DFT results

| Formula | System | Method | Remark | Result |
|---|---|---|---|---|
| amorphous HfO2 with 6.7 OH per nm², after adsorbing 5.0 HCl per nm² | reaction HCl(g) → HCl(surface, split or whole), 1.20 nm² cell | HSE06//r2SCAN+rVV10 | not checked against measurements; a rebuilt layer, which a real surface needn't reach; one patch of a glass that a learned potential made | mean reaction energy (from zero up to this coverage) -0.95 eV; mean reaction energy (from 3.3 per nm² up to this coverage) -0.63 eV |
| hydroxylated (0001) surface of α-quartz SiO2, initially with 9.7 geminal silanol groups nm⁻², after adsorbing 0.7 HCl nm⁻² | reaction HCl(g) → HCl(surface, split or whole), in-plane supercell area: 1.44 nm2 | (RPA+rSE)@PBEsol//r2SCAN+rVV10 | not checked against measurements | mean reaction energy (from zero up to this coverage) -0.20 eV |
| initially bare Cu(100), after adsorbing 1.0 Br per nm² | reaction 1/2 Br2(g) → Br(surface), 1.01 nm² cell | r2SCAN+rVV10 | this method missed its lab check | mean reaction energy (from zero up to this coverage) -2.37 eV |
| N-adsorbed Al(110) (θ = 2.2 N/nm², initially adsorbate-free surface) | reaction NH3(g) → N(surface) + 3/2 H2(g), in-plane supercell area: 0.90 nm2 | RPBE//r2SCAN+rVV10 | r2SCAN+rVV10 missed its lab check; a rebuilt layer, which a real surface needn't reach | mean reaction energy (from zero up to this coverage) -0.02 eV |